PBE run on PbEuS2 in R-3m, No. 166, substitutional lithium on the lead site (Li_Pb), Li doping level: 25% finished: net spin moment of the cell = 27 μB, largest spin moment on one atom = 6.479 μB
mBJ run on sapphire (alumina), substitutional tin on the aluminum site (Sn_Al), 1 out of 16 finished: net spin moment of the cell = 1 μB, largest spin moment on one atom = 0.414 μB
RPBE run on Pb2F2ClBr in P4mm, No. 99, substitutional sulfur on the chlorine site (S_Cl), 1 out of 4 finished: net spin moment of the cell = 1 μB, largest spin moment on one atom = 0.499 μB
PBEsol run on ordered Ga0.2Al0.8N in R3m, No. 160, substitutional oxygen on the nitrogen site (O_N) (site 1 of 5), O doping level: 20% (remark: doubtful: the moment doesn't fit the electron count, so bands are partly filled on this k-mesh) finished: net spin moment of the cell = 0.531 μB, largest spin moment on one atom = 0.141 μB
PBEsol+D3(BJ) run on In2GaAlO6 in P-6m2, Pb substituting for In, 1 in 6 (remark: doubtful: the moment doesn't fit the electron count, so bands are partly filled on this k-mesh) finished: net spin moment of the cell = 0.690 μB, largest spin moment on one atom = 0.172 μB
PBEsol run on Zn3S2Se in P21, No. 4, substitutional phosphorus on the sulfur site (P_S) (site 1 of 2), 1 out of 8 (remark: doubtful) finished: net spin moment of the cell = 0.235 μB, largest spin moment on one atom = 0.056 μB
PBE run on ordered Ga0.375Al0.625P0.5Sb0.5 in R3m, No. 160, neutral gallium vacancy (V_Ga) (site 2 of 3), cell size N_atoms = 48 (remark: doubtful) finished: net spin moment of the cell = 0.452 μB, largest spin moment on one atom = 0.053 μB
optB88-vdW run on KMgH3 in Pm-3m, Ba substituting for K, 1 in 8 (remark: doubtful) finished: net spin moment of the cell = 0.333 μB, largest spin moment on one atom = 0.024 μB
PBE0 run on ordered In0.5Ga0.5Se0.5Te0.5 in P-6m2, No. 187, substitutional tin on the gallium site (Sn_Ga), biaxially strained by -0.5% in the ordered crystal's own (0001) plane, 1 out of 8 (remark: doubtful) finished: net spin moment of the cell = 0.000 μB, largest spin moment on one atom = 0.000 μB
HSE06 run on Ga4SeS3 in P3m1, Cd substituting for Ga (site 3 of 4), 1 in 16 (remark: doubtful) finished: net spin moment of the cell = 0.500 μB, largest spin moment on one atom = 0.081 μB
PBE run on InCs6As3 in P21/m, No. 11, substitutional cadmium on the indium site (Cd_In), 1 out of 4 finished: net spin moment of the cell = 1 μB, largest spin moment on one atom = 0.156 μB
PBE+D3 run on ZnMg2O3 in P-3m1, No. 164, substitutional gallium on the zinc site (Ga_Zn), 1 out of 4 (remark: doubtful) finished: net spin moment of the cell = 0.106 μB, largest spin moment on one atom = 0.067 μB
PBE+U run on NiAs2O4 in P42/mbc, Sn substituting for As, 1 in 8 (remark: doubtful: the moment doesn't fit the electron count, so bands are partly filled on this k-mesh) finished: net spin moment of the cell = 7.764 μB, largest spin moment on one atom = 1.738 μB
r2SCAN+rVV10 run on zinc chloride in I-42d, No. 122, substitutional silver on the zinc site (Ag_Zn), 1 out of 10 finished: net spin moment of the cell = 1 μB, largest spin moment on one atom = 0.371 μB
HSE06 run on PdMn3Te4 in C2/m, No. 12, substitutional cadmium on the manganese site (Cd_Mn) (next to 2 Mn and 6 Te), 1 out of 12 finished: net spin moment of the cell = 19.01 μB, largest spin moment on one atom = 4.411 μB
PBE run on cadmium aluminate in I41/amd, No. 141, substitutional indium on the cadmium site (In_Cd), 1 out of 4 (remark: doubtful) finished: net spin moment of the cell = 0.115 μB, largest spin moment on one atom = 0.023 μB